According to HSE06, Cu$_{4}$Zn$_{2}$Si$_{2}$Se$_{5}$S$_{3}$ in P1 has a theoretical VBM–CBM gap of 2.09 eV.
According to GGA-PBEsol, Cu$_{2}$Pb$_{3}$GeAs$_{6}$ in P1 has a formation energy per atom of 0.11 eV atom⁻¹.
According to GGA-PBEsol, YZrB$_{4}$ in P6/mmm (2 + 2 superlattice) has an electron-phonon resistivity at 300 K of 14.4 μΩ cm.
At the HSE06 level, Y3NiAg2 in P4/mmm shows a theoretical VBM–CBM gap of 0.00 eV.
At the r²SCAN level, Rb$_{2}$AuCuSe$_{2}$ in C2/m (+2% uniaxial strain along [100], other dimensions held) (remark: without LO-TO splitting) shows a highest Γ-point phonon frequency of 305 1/cm.
At the GGA-PBEsol level, SrZn2F6 in P-31m (+1% uniaxial strain along [1-100]) (remark: without LO-TO splitting) shows a highest Γ-point phonon frequency of 437 1/cm.
At the HSE06 level, Hf$_{2}$ZrPb$_{3}$ in Cmmm shows a frequency of the lowest Γ-point optical mode (negative values denote imaginary frequencies) of 55.27 1/cm.
At the r²SCAN level, MgLu$_{2}$TiO$_{6}$ in R-3 shows a volume of 11.4 Å³ per atom.
According to PET-MAD-S 1.6 (machine-learned potential), TaAu2 in P6/mmm has a volume of 17.1 Å³ per atom.
According to GGA-PBEsol, Na$_{4}$SrP$_{2}$ in R-3m has a Debye temperature (elastic) of 318.8 K.
According to HISS, In$_{4}$S$_{4}$TeSe in Imm2 has a theoretical direct band gap of 2.849 eV.
According to GGA-PBEsol, HfAuGa in F-43m has a theoretical direct band gap of 0.857 eV.
At the r²SCAN level, Al$_{4}$PAs$_{2}$Sb in P-42m (on the lattice of Ga4PAs2Sb) shows a theoretical direct band gap of 0.967 eV.
At the GGA-PBEsol level, tetrarooseveltite (BiAsO$_{4}$) (remark: without LO-TO splitting) shows a highest Γ-point phonon frequency of 777 1/cm.
At the HSE06 level, Ti2TaMo3 in Cmm2 (remark: doubtful: it includes the strain energy of another functional's geometry) shows a formation energy per atom of 0.00 eV atom⁻¹.
According to rMS-RPBEl, Nb$_{8}$MoW in P-1 has an electronic density of states near the Fermi level (within about 0.4 eV) of 1.110 states/eV per atom.